DFT results

## TaAu, film, in (101) orientation,, film thickness ~12 Å, {111}-oriented with respect to the parent cubic axes
HISS results
work function: 4.76 eV

## Hf3Zr3PdSb2 (P31m), neutral antisite palladium on the antimony sublattice, 27-atom supercell, referenced to the pure elements
PET-OMAD-S (machine-learned potential) results
formation enthalpy: 1.47 eV

## BaSr5O6 (C2/m)
DFT (PBEsol) results
computed largest Eg near the Fermi energy: 2.835 eV
computed energy of the lowest unoccupied state relative to the highest occupied state: 2.835 eV

## CsMgAgSe2 (C2/m), neutral missing selenium atom, simulation box of 30 atoms
revPBE0 results
computed largest Eg near the Fermi energy: 3.120 eV
computed energy of the lowest unoccupied state relative to the highest occupied state: 3.120 eV

## Hg4Zn4SeSTe6 (P1)
DFT (PBEsol) results
volume: 29.3 Å^3/atom

## ordered In0.25Ga0.75P0.875As0.125 (R3m), gallium-site tin (site 5 of 6), substitution level 1/18
TM results
remark: doubtful: it includes the strain energy of another functional's geometry
substitution energy: 1.53 eV

## MgIn2SeSTe2 (P1)
DFT (LDA) results
volume: 29.2 Å^3/atom

## FeCo2Pt3Ni2 (P4mm), (110) surface, 5.7 Å film
DFT (PBEsol) results
work function: 5.26 eV

## TiBr2 (C2/m), sheet, 3 layers
rVV10 results
cleavage energy: 0.34 J/m^2

## Cs2Li3I5 (C2/m), (010) surface, 9.3 Å film
DFT (r2SCAN) results
valence band maximum below the vacuum level: 5.96 eV

## B3PAsSb (Cm), neutral missing antimony atom, 36-atom supercell, referenced to the pure elements
DFT (PBEsol) results
remark: doubtful: this method may have relaxed the cell to another structure than the given one
formation enthalpy: 4.35 eV

## Ge2Si2C(0 1 0) (Cm), 5.4 Å thick film
vdW-DF3-opt1 results
density of states within about 0.2 eV of the Fermi energy: 0.454 states/eV per atom